Compound & Symmetry & Case & Functional & Remark & Result \\
\hline
orthorhombic SrNiC₂ & Amm2, #38 & (100) surface, top layer a half layer of Sr, then NiC₂, from the bulk band edges & HSE06 & - & electron affinity 1.40 eV \\
zinc-blende GaAs & F-43m & Te on As's site next to Zn on Ga's site & HSE06 & - & binding energy (positive if they attract) (Te_As(+1) + Zn_Ga(-1) → Te_As–Zn_Ga(0)) 0.47 eV \\
luzonite-type In₀.₇₅Ga₀.₂₅As & P4̄3m, #215 & Sn dopant on an In site, in the growth that favours it most & r2SCAN+rVV10 with HSE06 band edges & - & formation energy with Fermi level at valence band top (charge +1) -0.51 eV; formation energy with Fermi level at valence band top (charge 0) 0.07 eV \\
D022 NbPd₃ & - & neutral Nb vacancy, Nb-rich & r2SCAN & - & unrelaxed formation energy 2.64 eV; change of net moment 0.0 μB \\
hexagonal LaMgCu₂ & P6₃/mmc, #194 & (101̄1) surface, top layer Mg, then La and, on the other side, top layer La, then Cu & r2SCAN & - & mean surface energy 1.17 J/m²; mean tensile surface stress averaged over directions 1.3 N/m \\
hexagonal BaNi₉P₅ & P6₃/mmc, #194 & (0001) surface, top layer Ba, then P and, on the other side, top layer P, then 3 Ni & r2SCAN & - & mean surface energy 1.47 J/m²; mean tensile surface stress averaged over directions 0.3 N/m \\
orthorhombic magnesium selenate (MgSeO₄) & Pnma, #62 & H at an interstitial site & r2SCAN with HSE06 band edges & - & unpaired electrons (charge +1) 0.00; unpaired electrons (charge 0) 1; unpaired electrons (charge -1) 0.00 \\
NiGe & P63/mmc & (0001) surface, ending in half a plane of Ni over Ge & r2SCAN & - & tensile surface stress averaged over directions 5.9 N/m \\
tetragonal zirconium oxide (ZrO₂) & P4₂/nmc, #137 & Ni dopant on a Zr site & DD-RSH-CAM & - & emission width at 300 K (electron capture at charge -1) 0.80 eV \\
rhombohedral CdGa₄Sb₄Se & R3m, #160 & Ga vacancy, site 3a at 0 0 0.4, in the growth that favours it most & r2SCAN+rVV10 with HSE06 band edges & further charges may be stable & formation energy with Fermi level in mid gap 1.15 eV \\
rhombohedral Ba₂Zr₇O₁₆ & R3̄, #148 & N dopant on an O site, site 18f at 0.01 0.29 0.14, in the growth that favours it most & r2SCAN with HSE06 band edges & further charges may be stable & formation energy with Fermi level in mid gap 1.26 eV \\
orthorhombic ordered Sr₀.₅Ca₀.₅CO₃ & Pmc2₁, #26 & (010) surface, top layer O, then C, from the bulk band edges & HSE06 & - & ionization energy 7.95 eV \\
orthorhombic Ba₂TiS₄ & Pnma, #62 & Cl dopant on a S site, site 4c at 0.02 0.25 0.91, in the growth that favours it most & r2SCAN+rVV10 with HSE06 band edges & further charges may be stable & formation energy with Fermi level in mid gap 0.57 eV \\
BaSr3S4 & P4/mmm & (111) surface, ending in half a plane of BaS over SrS & r2SCAN+rVV10 & - & filled surface states above valence top 0.37 eV; tensile surface stress averaged over directions 0.5 N/m \\
tetragonal SrAu₂ZnSn & I4̄m2, #119 & (101) surface, top layer Zn, then Au and, on the other side, top layer Sr, then Sn & r2SCAN & - & mean surface energy 0.81 J/m²; mean tensile surface stress averaged over directions -0.2 N/m \\
monoclinic caesium tetrachloroaurate (CsAuCl₄) & C2/c, #15 & (111) surface, top layer Cl, then Cl, Cl, Cl and Cs & r2SCAN+rVV10 & - & surface energy 0.14 J/m2 \\